According to DFT-HSE06, the complex formed by Ti incorporated on the Hf sublattice and the O vacancy in polar orthorhombic hafnium(IV) oxide (Pca21, #29) (charge -2, spin 1, on the O site with 4 Hf at a mean 2.18 Å, about C1 symmetry, nucleus: Hf with 7 O at 2.05 to 2.23 Å, 3.5 Å from the atom with the most spin) (remark: hardly checked against measurements for such a metal; the electron may be partly the host's own; the isotropic part lacks core polarization) has a Hf-177 isotropic HFCC of 5.01 MHz and an axial part (A∥ − A_iso)/2 of the ¹⁷⁷Hf hyperfine tensor of -0.15 MHz.